Calculated properties

We ran HSE06 hybrid DFT on AgSnCl3 [R-3, #148] and found that its theoretical band gap is 3.77 eV.

When the (11-20) surface of MgBiO3 [R-3, #148] (8.4 Å thin film) is calculated with r2SCAN meta-GGA, the theoretical band gap is 1.28 eV.